Calculated properties

binary-encounter-Bethe (BEB) theory on G0W0 levels//ωB97X-D3(BJ) gives gaseous Si(OMe)(OEt) (name: ethoxo(methoxo)silicon) (remark: not checked against measurements) an electron energy at the peak of the ionisation cross section of 76 eV.